DFT results

When a Sb atom (in C4H12N2Sb; bonded to 2 N, and to O of the surface) of the adsorbed product of the step O-H* + Sb(NMe2)3 → O-Sb(NMe2)2* + HNMe2 on hydroxylated m-HfO2(-111) with terminal and bridging OH coverages of 2.3 and 2.3 nm⁻² (coverage 0.76 per nm²) is calculated with r²SCAN+rVV10 (remark: the product may have lower forms), the min. Sb-N bond distance is 2.16 Å, the longest Sb–N bond length is 2.18 Å, the interatomic distance of the Sb-O bond (adsorbate to substrate) is 1.92 Å and the z coordinate relative to the highest non-hydrogen atom of the slab without adsorbate is 1.3 Å.